the NH(ads) layer on TaN(10-11) (ε phase, N-term.) (1.12 nm² surface supercell) was studied in rev-vdW-DF2 (remark: the surface itself rearranges; a forced packing, past saturation), where its Φ(θ = 16.1 nm⁻²) equals 3.95 eV, its adsorbate Bader charge, averaged over the adlayer, at 16.1 adsorbates/nm² equals -0.76 e, its Φ(θ = 17.0 nm⁻²) equals 4.15 eV and its adsorbate Bader charge, averaged over the adlayer, at 17.0 adsorbates/nm² equals -0.75 e.

SiCl* on Co(0001) (0.85 nm² surface supercell) was studied in rev-vdW-DF2 (remark: at best metastable in rev-vdW-DF2; a forced packing, past saturation), where its Φ(θ = 11.8 nm⁻²) equals 5.19 eV, its adsorbate Bader charge, averaged over the adlayer, at 11.8 adsorbates/nm² equals 0.23 e, its Φ(θ = 12.9 nm⁻²) equals 5.11 eV and its adsorbate Bader charge, averaged over the adlayer, at 12.9 adsorbates/nm² equals 0.24 e.

OH* on Al-terminated θ-CuAl2(001) (1.46 nm² surface supercell) was studied in rev-vdW-DF2 (remark: the surface itself rearranges; at best metastable in rev-vdW-DF2; may be far too high, as forms that rebuild the surface were set aside), where its Φ(θ = 16.4 nm⁻²) equals 3.14 eV and its adsorbate Bader charge, averaged over the adlayer, at 16.4 adsorbates/nm² equals -0.88 e.

Within rev-vdW-DF2//r2SCAN+rVV10, adsorbate-free Ag(100) (surface unit cell of 1.33 nm²) is found to have a Φ of 4.53 eV.